First-principles data

- BaF₄ (space group P2₁/m): r2SCAN B0 65 GPa
- ordered Sr₀.₅Ca₁.₅Si (space group Pmc2₁): r2SCAN energy separation between the two highest valence bands 0.04 eV
- ScPt₂Ga (space group Cmcm): r2SCAN stiffness coefficient c11 177 GPa, stiffness coefficient c12 135 GPa, stiffness coefficient c13 139 GPa, stiffness coefficient c22 197 GPa, stiffness coefficient c23 122 GPa, stiffness coefficient c33 311 GPa
- MgPtZn (space group Cmcm): r2SCAN ρ × λ (worst axis) 15.9 ×10⁻¹⁶ Ω m²
- Au2Se3 (space group C2/c): r2SCAN+rVV10 energy separation between the two highest valence bands 0.26 eV
- Ba₂La₄Bi₃N₂ (space group I4/mmm): r2SCAN+rVV10 plasma frequency 1.68 eV, √⟨v_F²⟩ 3.40 ×10⁵ m/s, resistivity–mean free path product (ρλ) 63.8 ×10⁻¹⁶ Ω m², lowest plasma frequency ωp 0.33 eV, maximum plasma energy ħω_p 2.05 eV, ρλ product along the best axis 43.2 ×10⁻¹⁶ Ω m²
- BaAs₂S₄ (space group P1): r2SCAN+rVV10 heat of formation -0.84 eV atom⁻¹
- SrMg₂InSi (space group I4mm): r2SCAN intensity reflection coefficient at 450 nm 47 %, intensity reflection coefficient at 550 nm 53 %, intensity reflection coefficient at 633 nm 54 %, intensity reflection coefficient at 650 nm 53 %
- Ca2Ag5Ga2 (space group P4/mmm): r2SCAN ε2^inter(0.5 eV) 76, ε2^inter(0.75 eV) 43, ε2^inter(1 eV) 30, ε2^inter(1.25 eV) 19, ε2^inter(1.5 eV) 20, ε2^inter(2 eV) 11
- RbMnSn₂Cl₈ (space group P-1): r2SCAN+U+rVV10 n-type DOS effective mass 2.4 m0, effective conduction band density of states (300 K) 9.6e+19 cm⁻³, energy offset of the next same-spin conduction band 2.93 eV, energy separation to the opposite-spin conduction band minimum 2.32 eV, hole effective mass mh* 1.5 m0, hole DOS effective mass 1.4 m0
- Pd2MnIn (space group P4/mmm): r2SCAN mean Bader effective charge QB of Pd -0.72 e, mean Bader effective charge QB of Mn 0.86 e, mean Bader effective charge QB of In 0.59 e
- C₁₄H₁₀N₂OS (space group Pc): HSE06 theoretical minimum direct band gap 2.66 eV, theoretical band gap in the presence of spin-orbit coupling 2.65 eV
- C₄H₃BrN₂ (space group P2₁/c): r2SCAN+rVV10 electric field gradient Vzz at Br 77.5 ×10²¹ V/m², Br-site field-gradient asymmetry parameter 0.06, Br NQCC (absolute value) 578 MHz, highest ν_NQR(Br) 289 MHz
- Ni₃PdGe₄ (space group Pm): r2SCAN ε2^inter(0.5 eV) 46, ε2^inter(0.75 eV) 27, ε2^inter(1 eV) 22, ε2^inter(1.25 eV) 23, ε2^inter(1.5 eV) 24, ε2^inter(2 eV) 23
- UPt (space group Cmcm): r2SCAN Fermi-level DOS projected onto U 6d orbitals (per eV per U atom) 0.53, Fermi-level DOS projected onto U 5f orbitals (per eV per U atom) 1.43, Fermi-level DOS projected onto Pt 5d orbitals (per eV per Pt atom) 0.18
- Li3TeI (space group P21/m): r2SCAN+rVV10 cell volume per atom 27.0 Å³/atom